Computed values

With optB88-vdW, we obtain for antimony on the cadmium site in Ag2CdSiSSe3 (space group Cm) (1/4 substitution) (remark: doubtful) a computed largest energy gap near the Fermi level of 0.375 eV. With MS-PBEl, we obtain for Zr3Ti3GaSb2 (space group P-62m) (remark: doubtful: it includes the strain energy of another functional's geometry) a ΔHf of -0.71 eV atom⁻¹. Calculations on tungsten on the titanium site in L12 TiPt3 (1/8 substitution) with HISS (remark: doubtful) yield a density of states within about 0.4 eV of the Fermi energy of 0.495 states/eV per atom. Calculations on Sr2CaP2O8 (space group R-3m) with r²SCAN yield an average volume per atom of 12.4 Å^3/atom.